Computed values

amorphous InGaZnO4 of low density (4.75 g/cm³), O atom (bonded to 2 In, 1 Ga and 1 Zn; to 2 In and 1 Zn without the defect; 3.03 Å from the defect) at interstitial H (charge -1; as a hydroxyl; nearest metals Zn at 2.4 Å, In at 2.7 Å, Ga at 3.0 Å, Zn at 3.4 Å and Zn at 4.0 Å) | LAK on r2SCAN geometries (remark: such values missed their lab check; a learned potential made the glass; metals trap two of the electrons, and in HSE06 such forms are almost never as stable as charge +1; includes a lasting rearrangement of the glass) | ¹⁷O quadrupole coupling constant (C_Q): 3.34 MHz
non-crystalline In–Ga–Zn oxide with [In]:[Ga]:[Zn] = 4:1:1, O atom (bonded to 4 In; 3.24 Å from the defect) at interstitial H (charge -1; as H on metal; nearest metals In at 1.8 Å, In at 2.0 Å, In at 2.4 Å, In at 3.2 Å and In at 3.6 Å) | r2SCAN meta-GGA (remark: such values missed their lab check; a learned potential made the glass; the structure isn't a minimum in HSE06; usually not the lowest form at this charge; includes a lasting rearrangement of the glass; the sign means little, as η is near 1) | ¹⁷O quadrupole coupling constant (C_Q): 1.62 MHz | EFG asymmetry parameter η: 1